First-principles data

LDA predicts that Ba2PSbO6 in Fm-3m (remark: doubtful) has a hole conductivity effective mass (directional harmonic mean) of 0.928 m_e.
HSE06 gives a two-dimensional structure of ordered Sn0.5Ge0.5Sb2Te4 (biaxial strain ε_∥ = +4%) a calculated bandgap energy of 0.47 eV.
GFN1-xTB (tight binding) predicts that InGaAlP3 in Cm (remark: without LO-TO splitting) has a highest phonon wavenumber at q = 0 (without LO–TO splitting) of 396 cm-1.
PBE gives Cd4As2S in P3m1 a density of states within about 0.2 eV of the Fermi energy of 0.081 states/eV per atom.
TASK gives In2AlAs3 in Cc a calculated bandgap energy of 1.59 eV.
Experiment gives Co (fcc, Fm-3m) a saturation moment per atom of 1.7 μB (bulk phase value). RPBE gives Co in Fm-3m (spins ferromagnetic) a magnetic moment of 1.64 Bohr magnetons per atom.
WC predicts that KBaI3 in Pnma has a cell volume per atom of 47.0 A^3/atom.
PBE gives BaPbSn2O6 in I-42m a calculated min. direct gap of 1.344 eV.
PET-OMAD-S (machine-learned potential) gives ordered HgS0.25Se0.5Te0.25 in P3m1 a Hill-averaged shear modulus G_H of 12.96 GPa, a Young's modulus E in the Hill approximation of 35.67 GPa, an elastic stiffness coefficient c11 of 64.74 GPa, an elastic stiffness coefficient c12 of 41.83 GPa, an elastic stiffness coefficient c13 of 34.33 GPa and an elastic stiffness coefficient c33 of 80.77 GPa.
PET-MAD-S 1.6+D3(BJ) (machine-learned potential) gives ScBiAl2O6 in R3 a cell volume per atom of 10.2 A^3/atom.
MACE-MPA-0 (machine-learned potential) gives ordered Ba0.5Ca0.5ZrO3 in Amm2 a cell volume per atom of 15.1 A^3/atom.
PBE predicts that MnCd3O4 in Pm-3m (remark: not the ground state) has a lowest zone-center optical phonon frequency (negative if imaginary) of -118.8 cm-1.
PBE+D3(BJ) predicts that ordered AlTe0.25Se0.25S0.5 in P3m1 has a K_0 of 31 GPa.
PBE gives MgMnSe2 in P-4m2 (at p = 1.5 GPa) a maximum phonon frequency at Γ (simulation cell) of 290.2 cm-1 and a maximum spin magnetic moment on a single atom of 4.023 Bohr magnetons.
PET-OMat-S (machine-learned potential) gives Ti5Sn3 in P63/mcm (-1.2% biaxial strain in the (0001) plane) a strain energy of 4.624 meV atom⁻¹ and a mean in-plane stress σ_∥ (positive = tensile) of -3.291 GPa.
revTPSS predicts that TaW2B6 in P6/mmm has a density of states within about 0.2 eV of the Fermi energy of 0.438 states/eV per atom.